Simulation summary

Crystal  Symmetry  System  Method  Wulff-averaged surface energy from slabs optimized by a machine learning interatomic potential without DFT relaxation [J m⁻²]  Wulff area fraction of the main facet family from slabs relaxed with a machine-learning potential but not with DFT [%]  Flatness of the Wulff construction from slabs optimized with a machine-learned interatomic potential and not with DFT  Equilibrium crystal shape (ECS) elongation from MLFF-relaxed slabs without DFT relaxation  ECS sphericity from MLFF-relaxed slabs without DFT relaxation  Wulff area fraction of {100} from slabs relaxed with a machine-learned potential and not with DFT [%]
CrVO3  P2/c  face: (1 0 0)  a learned potential, on slabs that it relaxed and DFT didn't  1.86  33  1.01  1.03  0.94  17